DFT results

According to r²SCAN+rVV10, a (111)-oriented SrTiO<sub>3</sub>/CaHfO<sub>3</sub> perovskite superlattice (1 and 1 cation planes in turn, stress-free) (remark: not checked against measurements) has an energy relative to 0.5 perovskite SrTiO3 + 0.5 perovskite CaHfO3 of 132.5 meV per formula unit.